According to PBEsol, the band of the symmetric Si-C stretch of CH3 bonded to Si (one mode per cell) at the reacting site after the step O-H* + SiMe3(NMe2) → O-SiMe3* + HNMe2 on amorphous HfO2 with 6.7 OH per nm² (1.2 nm² cell) (remark: not checked against measurements; one small patch, and a learned potential made the glass; the product may have lower forms; rough, from few k-points) has an infrared intensity (per cell, summed over both in-plane directions) of 2.9 km/mol.